DFT results

Compound	Space group	System	Theory	Result
α-perfluoromethane	-	-	HSE06+D3	calculated band-gap energy 11.81 eV
Hf2Pd2GaBi intermetallic	P-4m2, tetragonal	-	GW (G₀W₀@HSE06)	calculated band-gap energy 0.55 eV
As3 Ga1 In5 N3	P3m1, trigonal	external pressure of 10 GPa	rev-vdW-DF2	density of states within about 0.4 eV of the Fermi energy 0.280 states/eV per atom
Ge2 O6 Sr1 Zn1	R-3, rhombohedral	-	r²SCAN	calculated lowest direct band-gap energy E_dir 3.720 eV